Calculated properties

| Formula | Space group | Functional | Shear elastic modulus [GPa] | Modulus of elasticity [GPa] |
|---|---|---|---|---|
| Bi₃Te₁₀Tl₅Tm₂ | Cmcm | r²SCAN+rVV10 | 16 | 42 |